## gaseous Co(CO)2(NO)(N2), name: dicarbonyl(dinitrogen)(nitrosyl)cobalt
ωB97X-D3(BJ) results
∠N–Co–N: 115 degrees